First-principles data

Q: What does harmonic transition-state theory on optB88-vdW//rev-vdW-DF2 give for the reaction CH2CH* → CH2* + CH* on Ru(0001) (remark: the same calculation in rev-vdW-DF2 missed its lab check on barriers)?
A: The lg(k_fwd/s⁻¹) at 200 °C is 3.5, the lg(k_fwd/s⁻¹) at 300 °C is 5.3, the lg(k_fwd/s⁻¹) at 400 °C is 6.5 and the log10 of the reverse rate constant in s⁻¹ at 300 °C, per site at unit coverages is 1.4.

Task: estimate the harmonic transition-state theory on rev-vdW-DF2 result for the reaction CH3C* → CH2C* + H* on Mo(110) (remark: this method missed its lab check on barriers).
Answer: lg(k_fwd/s⁻¹) at 200 °C 8.0, lg(k_fwd/s⁻¹) at 300 °C 8.7, lg(k_fwd/s⁻¹) at 400 °C 9.3 and log10 of the reverse rate constant in s⁻¹ at 300 °C, per site at unit coverages 7.1

Q: What does harmonic transition-state theory on r²SCAN+rVV10//rev-vdW-DF2 give for the reaction Rh(Me-amd)(CO)2* + O* → Rh(CO)2* + CH3NC(CH3)(O)NCH3* on Rh(111) (Me-amd: N,N'-dimethylacetamidinate) (remark: the same calculation in rev-vdW-DF2 missed its lab check on barriers; only an estimate, as no saddle converged; the slab's lower magnetic state isn't used)?
A: The base-10 logarithm of the per-site forward rate constant in s⁻¹ at 200 °C and unit coverages is -8.5, the base-10 logarithm of the per-site forward rate constant in s⁻¹ at 300 °C and unit coverages is -4.9, the base-10 logarithm of the per-site forward rate constant in s⁻¹ at 400 °C and unit coverages is -2.3 and the log10 of the reverse rate constant in s⁻¹ at 300 °C, per site at unit coverages is 4.3.